Simulation summary

compound	symmetry	method	result
NZP-type BaZr4(PO4)6	-	r2SCAN	mean Bader basin volume V_Bader of Ba 26.1 Å3; mean Bader basin volume V_Bader of Zr 10.1 Å3; mean Bader basin volume V_Bader of P 2.7 Å3; mean Bader basin volume V_Bader of O 16.9 Å3
Rb3TaS4	Pnma, #62	r²SCAN+rVV10	bulk elastic modulus 20 GPa
BaSrSn	P-62m, #189	r2SCAN	shear modulus G 17.4 GPa; Young's modulus (Y) 42.7 GPa; Poisson's ratio σ 0.23; crystal density 4.58 g/cm³; B 26.0 GPa; universal anisotropy index (5G_V/G_R + K_V/K_R − 6) 0.18
TaNiIrPt	I-4m2, #119	r2SCAN	λ at the reflectance dip 710 nm; dip reflectance 47 %
NiFe5O8	C2/m	r²SCAN+U	enthalpy of formation -1.6 eV atom⁻¹
Au5Ge2Sb2	C2/m, #12	r2SCAN	Drude plasma frequency 4.56 eV; Fermi velocity v_F (rms) 6.73 ×10⁵ m/s; resistivity–mean free path product (ρλ) 17.0 ×10⁻¹⁶ Ω m²; ω_p,min 3.39 eV; largest principal value of ω_p 5.32 eV; resistivity × MFP along the best axis 13.0 ×10⁻¹⁶ Ω m²
La2Pd2Au3	C2/m, #12	r2SCAN	shear modulus G 26.2 GPa; Young's modulus (Y) 72.3 GPa; Poisson's ratio σ 0.38; crystal density 11.8 g/cm³; B 101 GPa; universal anisotropy index (5G_V/G_R + K_V/K_R − 6) 0.98
Ta2CoRhSn2	Pm, #6	r2SCAN	valence-band separation E_v1 − E_v2 0.00 eV
PtCu6Ag	P4/mmm, #123	r2SCAN	real dielectric function ε_1(633 nm) -13; ε_2 at 633 nm 14
YbNi4P2	P4_2/mnm, #136	r2SCAN	NN Ni–P separation 2.28 Å; NN Yb–P separation 2.77 Å
BaSr2IrO5	Immm	r2SCAN	ratio of bulk modulus to shear modulus 2.00; speed of sound (longitudinal) 5.37 km/s; S-wave velocity V_S 2.94 km/s; average sound velocity 3.28 km/s; Debye temp. 394 K; minimum lattice contribution to the thermal conductivity 1.0 W/mK
YScInGa	F-43m, #216	r2SCAN	cell volume per atom 23 Å³/atom
Mn3PtO8	R-3m, #166	r²SCAN+U+rVV10	electron effective mass 1.50 m_0
Zr3ZnAl2	P4/mmm	r2SCAN	shear modulus G 42.4 GPa; Young's modulus (Y) 112 GPa; Poisson's ratio σ 0.33; crystal density 5.75 g/cm³; B 108 GPa; universal anisotropy index (5G_V/G_R + K_V/K_R − 6) 3.0
Ni2RhGa3	P4/mmm, #123	r2SCAN	absorptive part of the interband relative permittivity at 0.5 eV 49; absorptive part of the interband relative permittivity at 0.75 eV 36; absorptive part of the interband relative permittivity at 1 eV 26; absorptive part of the interband relative permittivity at 1.25 eV 20; absorptive part of the interband relative permittivity at 1.5 eV 11; absorptive part of the interband relative permittivity at 2 eV 12
silver indium selenide	R3m, #160	r²SCAN+rVV10	real dielectric function ε_1(633 nm) 7.7; ε_2 at 633 nm 3.8